DFT results

compound; case; functional; remark; mean phonon-defect scattering rate (2 THz) [ns⁻¹]; mean phonon-defect scattering rate (3 THz) [ns⁻¹]; mean phonon-defect scattering rate (4 THz) [ns⁻¹]; mean phonon-defect scattering rate (6 THz) [ns⁻¹]; mean phonon-defect scattering rate (8 THz) [ns⁻¹]; mean phonon-defect scattering rate (12 THz) [ns⁻¹]
4H-SiC; tin-for-silicon substitution (Sn_{Si}), 4H polytype, hexagonal (h) Si site, neutral, 1e20 defects/cm³; PBEsol (partly with r²SCAN force constants) + T-matrix and Boltzmann transport; "the same calculation in r2SCAN missed its lab check; from a small supercell, whose images affect the defect strongly"; 1.4; 15; 230; 130; 69; 63